Simulation summary

formula; space group; system; theory; remark; electron effective mass [m_e]; measured
C10H8BrAs3O2; No. 11; -; r²SCAN+rVV10; -; 3.21; -
SnTiF6; No. 225; -; DFT (r2SCAN); doubtful; 5.15; -
MgCrF5; C2/c; on the lattice of MnCrF5; DFT-PBEsol; doubtful; 2.28; -
C4H7I2NTe2; No. 9; -; vdW-DF3-opt2; doubtful; 1.90; -
C5H5BO4; No. 14; -2.4% isotropic strain within the (001) plane; r²SCAN+D3(BJ); -; 4.45; -
InS; No. 58; uniaxial ε_[001] = +1.5%, ε⊥ = 0; DFT-PBEsol; doubtful: it relaxed to a cell whose proportions differ from the given one's by over 8%; 0.25; unstrained InS (orthorhombic, Pnnm): electron mass 0.4 m_e
BaSr2MgAs2O; I4mm; on the lattice of BaSr2MgSb2O; TASK; -; 0.20; -
GeTeF6; No. 148; at a pressure of 15 GPa; DFT (LDA); -; 0.88; -
CdBH5; No. 15; -1% isotropic strain within the (001) plane; GLLB-SC; -; 0.65; -
InGaN2; No. 164; -; hybrid DFT (HSE06); -; 0.13; -
CoAsO4; No. 30; -; r²SCAN+rVV10; doubtful: two programs disagree under rev-vdW-DF2; 1.22; -
WO3; No. 221; at a pressure of 10 GPa; GLLB-SC; doubtful; 0.35; WO3 (P21/c) at ambient pressure: electron mass 0.9 m_e (298 K, approximate value)
K2NiF4-type Ca2SiO4; -; -; rMS-RPBEl; -; 0.65; -
Zn4HgSeTe4; P1; +1.6% biaxial strain in the (001) plane; vdW-DF-cx; -; 0.06; -
TlGeBiI6; No. 149; -; DFT-PBEsol; -; 0.36; -
CTe2; No. 136; at a pressure of 0.5 GPa; rVV10; doubtful: the gap is so narrow that the bands may be inverted; 0.51; -
La2YIn3S6; No. 12; -; DFT (r2SCAN); -; 0.84; -
Pb2FeSbO6; Fm-3m; -; DFT-PBEsol; "not the ground state; doubtful"; 0.51; -
C10H10O4S2; P-1; at 4 GPa; MGGAC; -; 1.33; -
CsRb2CdF5; No. 71; -1.5% isotropic strain within the (100) plane; DFT (r2SCAN); -; 0.50; -
CuAlTe2; I-42d; -; GLLB-SC; -; 0.13; -
PbCd3SeTe3; Pmm2; -; WC; -; 0.25; -
LiSr2AuO4; No. 123; +2% isotropic strain within the (001) plane; WC; -; 0.97; -
LuNbO4; I41/amd; -; DFT-PBEsol; -; 0.99; -
Pb2GeBr6; No. 166; -; MGGAC; -; 0.60; -
C2H6N10O2; P-1; at 1.5 GPa; HLE16; doubtful; 4.18; -
Sr3In3Ge2NbO14; No. 150; -; DFT (r2SCAN); -; 0.49; -
PbS; Cmcm; -; vdW-DF-C09; -; 0.23; PbS (halite, Fm-3m): electron mass 0.16 m_e
tetragonal scheelite BiVO4; No. 88; uniaxial strain ε = -3% along [001]; hybrid DFT (HSE06); -; 1.09; -
BaPbTiSe4; P21/m; -; DFT-PBEsol; -; 0.66; -
ZrMo2O8; No. 12; uniaxial strain ε = +1.6% along [001]; rev-vdW-DF2; -; 1.01; -
Rb3NbSeTe3; No. 160; -; DFT (LDA); -; 0.91; -